{"formula": "Ca1 Zn2", "sg": "#194", "xc": "r2SCAN", "interband part of Im ε(ω) at a photon energy of 0.5 eV": 74, "interband part of Im ε(ω) at a photon energy of 0.75 eV": 38, "interband part of Im ε(ω) at a photon energy of 1 eV": 37, "interband part of Im ε(ω) at a photon energy of 1.25 eV": 39, "interband part of Im ε(ω) at a photon energy of 1.5 eV": 28, "interband part of Im ε(ω) at a photon energy of 2 eV": 16}
{"formula": "dhcp Au", "xc": "r2SCAN", "interband part of Im ε(ω) at a photon energy of 0.5 eV": 2.3, "interband part of Im ε(ω) at a photon energy of 0.75 eV": 2.4, "interband part of Im ε(ω) at a photon energy of 1 eV": 1.4, "interband part of Im ε(ω) at a photon energy of 1.25 eV": 6.4, "interband part of Im ε(ω) at a photon energy of 1.5 eV": 2.0, "interband part of Im ε(ω) at a photon energy of 2 eV": 2.2}
{"formula": "In1 Sn1 Te3", "sg": "#12", "xc": "r²SCAN+rVV10", "interband part of Im ε(ω) at a photon energy of 3 eV": 16, "interband part of Im ε(ω) at a photon energy of 5 eV": 5.9}
{"formula": "Ag1 Ge2 Y1", "sg": "#11", "xc": "r2SCAN", "interband part of Im ε(ω) at a photon energy of 3 eV": 17, "interband part of Im ε(ω) at a photon energy of 5 eV": 8.3}
{"formula": "Mg3Cu4Ge4", "sg": "Immm", "xc": "r2SCAN", "interband part of Im ε(ω) at a photon energy of 0.5 eV": 40, "interband part of Im ε(ω) at a photon energy of 0.75 eV": 37, "interband part of Im ε(ω) at a photon energy of 1 eV": 34, "interband part of Im ε(ω) at a photon energy of 1.25 eV": 27, "interband part of Im ε(ω) at a photon energy of 1.5 eV": 21, "interband part of Im ε(ω) at a photon energy of 2 eV": 19}
{"formula": "ordered Ta0.5Nb0.5Fe", "sg": "#123", "xc": "r2SCAN", "interband part of Im ε(ω) at a photon energy of 0.5 eV": 28, "interband part of Im ε(ω) at a photon energy of 0.75 eV": 27, "interband part of Im ε(ω) at a photon energy of 1 eV": 33, "interband part of Im ε(ω) at a photon energy of 1.25 eV": 37, "interband part of Im ε(ω) at a photon energy of 1.5 eV": 30, "interband part of Im ε(ω) at a photon energy of 2 eV": 22}
{"formula": "Au1 Co2 Zr2", "sg": "#127", "xc": "r2SCAN", "interband part of Im ε(ω) at a photon energy of 3 eV": 18, "interband part of Im ε(ω) at a photon energy of 5 eV": 7.8}
{"formula": "Sn1 Ta2 V3", "sg": "#194", "xc": "r2SCAN", "interband part of Im ε(ω) at a photon energy of 0.5 eV": 88, "interband part of Im ε(ω) at a photon energy of 0.75 eV": 47, "interband part of Im ε(ω) at a photon energy of 1 eV": 36, "interband part of Im ε(ω) at a photon energy of 1.25 eV": 35, "interband part of Im ε(ω) at a photon energy of 1.5 eV": 34, "interband part of Im ε(ω) at a photon energy of 2 eV": 24}
{"formula": "Al1 Ba1 Pd1 Si2", "sg": "#119", "xc": "r2SCAN", "interband part of Im ε(ω) at a photon energy of 3 eV": 13, "interband part of Im ε(ω) at a photon energy of 5 eV": 8.4}
{"formula": "NiZrTe2", "sg": "Cmce", "xc": "r²SCAN+rVV10", "interband part of Im ε(ω) at a photon energy of 3 eV": 10, "interband part of Im ε(ω) at a photon energy of 5 eV": 8.3}
{"formula": "Fe1 Mo1 Nb2", "sg": "#123", "xc": "r2SCAN", "interband part of Im ε(ω) at a photon energy of 0.5 eV": 59, "interband part of Im ε(ω) at a photon energy of 0.75 eV": 45, "interband part of Im ε(ω) at a photon energy of 1 eV": 40, "interband part of Im ε(ω) at a photon energy of 1.25 eV": 35, "interband part of Im ε(ω) at a photon energy of 1.5 eV": 28, "interband part of Im ε(ω) at a photon energy of 2 eV": 30}
{"formula": "Mg4Rh3Ag", "sg": "R-3m", "xc": "r2SCAN", "interband part of Im ε(ω) at a photon energy of 0.5 eV": 26, "interband part of Im ε(ω) at a photon energy of 0.75 eV": 24, "interband part of Im ε(ω) at a photon energy of 1 eV": 27, "interband part of Im ε(ω) at a photon energy of 1.25 eV": 28, "interband part of Im ε(ω) at a photon energy of 1.5 eV": 25, "interband part of Im ε(ω) at a photon energy of 2 eV": 16}
{"formula": "Cu3 Ni4 V1", "sg": "#139", "xc": "r2SCAN", "interband part of Im ε(ω) at a photon energy of 3 eV": 14, "interband part of Im ε(ω) at a photon energy of 5 eV": 6.1}
{"formula": "Ga1 Mn1 Rh1 Ru1", "sg": "#216", "xc": "r2SCAN", "interband part of Im ε(ω) at a photon energy of 3 eV": 20, "interband part of Im ε(ω) at a photon energy of 5 eV": 7.9}
{"formula": "Ca1 I1 Sb1 Yb1", "sg": "#160", "xc": "r²SCAN+rVV10", "interband part of Im ε(ω) at a photon energy of 3 eV": 5.1, "interband part of Im ε(ω) at a photon energy of 5 eV": 6.4}
{"formula": "Al1 Mg8 Zn2", "sg": "#71", "xc": "r2SCAN", "interband part of Im ε(ω) at a photon energy of 0.5 eV": 109, "interband part of Im ε(ω) at a photon energy of 0.75 eV": 60, "interband part of Im ε(ω) at a photon energy of 1 eV": 44, "interband part of Im ε(ω) at a photon energy of 1.25 eV": 58, "interband part of Im ε(ω) at a photon energy of 1.5 eV": 59, "interband part of Im ε(ω) at a photon energy of 2 eV": 24}